DFT results

MoW3S4Te2Se2 (#6)
functional: DFT-LDA
remark: doubtful: it includes the strain energy of another functional's geometry
mixing energy relative to W3MoS4Se4 and W3MoS4Te4 in the Pm structure: -1.269 meV/atom